[DFT (r2SCAN)] monoclinic AlGa2In2N5 (100) surface (space group C2, #5), 3.7 Å slab: ionization potential (IP) = 5.4 eV
[DFT (r2SCAN)] BaPZn, (010) film, thickness ≈ 12 Å, indices referred to the ordered cell: ionization potential (IP) = 2.9 eV
[HISS+SOC] orthorhombic AsIrTe (010) surface (space group Pca2_1, #29), 18.5 Å slab: ionization potential (IP) = 5.5 eV
[HISS+SOC] rhombohedral BRbS2 (10-10) surface (space group R-3c, #167), 7.6 Å slab: ionization potential (IP) = 5.7 eV
[DFT (r2SCAN)] tetragonal BrCl5PtTl2 (100) surface (space group I4mm, #107), 13.8 Å slab: ionization potential (IP) = 7.2 eV
[hybrid DFT (HSE06)] β-PbO2 (space group P42/mnm), (100) surface, 5.0 Å film: ionization potential (IP) = 8.7 eV
[DFT (LDA)] monoclinic NbO4Rh (010) surface (space group P2/c, #13), 17.1 Å slab: ionization potential (IP) = 6.7 eV
[r2SCAN+D3(BJ)] orthorhombic AlGaSe3 (space group Cmc2_1, #36), sheet, 3 monolayers: ionization potential (IP) = 6.3 eV
[r2SCAN+SOC] BaGaSnH (space group P3m1), (11-20) surface, 11.3 Å film: ionization potential (IP) = 3.8 eV
[DFT (r2SCAN)] monoclinic BaCF (010) surface (space group C2/m, #12), 10.8 Å slab (remark: doubtful: the cell isn't fully relaxed): ionization potential (IP) = 4.1 eV
[DFT (LDA)] rhombohedral CaTiO3 (calcium titanium oxide) (space group R-3, #148), (10-11)-oriented surface, 4.4 Å slab: ionization potential (IP) = 5.2 eV
[DFT (r2SCAN)] monoclinic Ba2Li3N4Nb (001) surface (space group C2/c, #15), 9.6 Å slab: ionization potential (IP) = 3.1 eV
[hybrid DFT (HSE06)] orthorhombic CNaNpO5 (100) surface (space group Pmn2_1, #31), 4.9 Å slab: ionization potential (IP) = 5.6 eV
[SCAN+rVV10] B8 barium monoxide (11-20) surface, 11.2 Å slab: ionization potential (IP) = 2.2 eV; vs measured: BaO (Fm-3m): ionisation energy = 5 eV (photoemission threshold)
[TASK] cubic BiIrTe (001) surface (space group P2_13, #198), 16.3 Å slab: ionization potential (IP) = 4.6 eV
[r2SCAN+rVV10+SOC] monoclinic Ga6S2SeTe3 (space group Cm, #8), sheet, 2 monolayers (remark: doubtful): ionization potential (IP) = 5.2 eV